Simulation summary

1. HfN (Fm-3m), dissolved Fe, rich limits set by the pure elements or spontaneous vacancies, ignoring other compounds: optB86b-vdW on r2SCAN geometries (remark: the same calculation in r2SCAN missed its lab check) equilibrium activation energy of diffusion by Hf vacancies, from its most stable site (Hf-rich) 5.06 eV, equilibrium activation energy of diffusion by N vacancies, from its most stable site (Hf-rich) 2.66 eV, equilibrium activation energy of diffusion by Hf vacancies, from its most stable site (N-rich) 3.07 eV, equilibrium activation energy of diffusion by N vacancies, from its most stable site (N-rich) 7.31 eV